First-principles data

- WMoS3Se (Pmc21), sheet, 2 layers: optB88-vdW (remark: doubtful) electron affinity χ 4.70 eV
- AgHg₂BSe₄ (I4̄), (100)-oriented surface, 11.5 Å slab: HSE06 electron affinity χ 4.79 eV